Computed values

With DFT (PBE), we obtain for LiNiO6Cl (P312) (+2% biaxial strain in the (11-20) plane) a hole conductivity effective mass (directional harmonic mean) of 4.195 m₀, a strain energy per atom of 3.211 meV/atom and an average in-plane stress (tensile positive) of 2.947 GPa. Calculations on PbRuO₃Se (Amm2) (constrained to the PbRuO₃S lattice) with DFT (PBEsol) yield an average nearest-neighbour interatomic distance of 2.051 Å and a ⟨d⟩ from the Se site to its 2 NNs of 2.373 Å. Calculations on NbVO₅ (Cm) (+6.75% [010]/[100] shear strain) with r2SCAN meta-GGA yield a strain energy per atom of 4.650 meV/atom and a shear stress τ of 1.711 GPa. With PBE0, we obtain for Mg₂SnSiO₆ (R3) (+3% (0001) biaxial strain, out-of-plane dimension fixed) a theoretical minimum direct energy gap of 5.323 eV.